aluminum on titanium's site in a stack of monoclinic HfO2(010) sandwiched between TiN(001) electrodes, in the interfacial atomic layer of the electrode at interface 1, 5 N and 1 O nearest neighbours, areal density 9.4×10¹³ cm⁻²
functional: DFT-HSE06
remark: one site in one model
Bader charge of the Al atom: 2.53 e

amorphous Al2O3 film surface carrying 7.2 fluorine atoms per nm², top Al atom (originally bonded to 2 O and 2 F) carrying 3 H (the surface has 3 F fewer), cell area 1.11 nm²
functional: r²SCAN+rVV10
remark: a state may be metastable; one patch of a glass that a learned potential made; the surface is metastable, as it has a lower form
Bader charge of the Al atom: 2.44 e
total Bader charge of the ligands: -2.35 e
outward displacement of the Al atom: -0.06 Å
length of the Al atom's shortest bond to the surface: 1.80 Å
number of the Al atom's remaining bonds to the surface: 2

α-AlF3(01-12) at its fivefold site, top Al atom (originally bonded to 5 F) carrying 1 hfac (the surface has 1 F fewer), 1.92 nm² cell
functional: r²SCAN+rVV10
Bader charge of the Al atom: 2.66 e
total Bader charge of the ligands: -0.85 e
outward displacement of the Al atom: 0.19 Å
length of the Al atom's shortest bond to the surface: 1.79 Å
number of the Al atom's remaining bonds to the surface: 5

amorphous-phase AlOF, top Al atom (originally bonded to 4 F and 2 O) carrying 1 H (the surface has 1 F fewer), with surface reconstruction, 1.39 nm² surface cell
functional: r²SCAN+rVV10
remark: one site of one small amorphous model
Bader charge of the Al atom: 2.54 e
outward displacement of the Al atom: 0.03 Å
length of the Al atom's shortest bond to the surface: 1.84 Å
number of the Al atom's remaining bonds to the surface: 5

HfZrO4 in P21, interstitial Al, an ordered alloy
functional: DFT-r2SCAN
Bader charge of the Al atom (defect charge +3): 2.58 e
Bader charge of the Al atom (defect charge +1): 1.92 e
Bader charge of the Al atom (defect charge 0): 1.95 e
Bader charge of the Al atom (defect charge -1): 2.00 e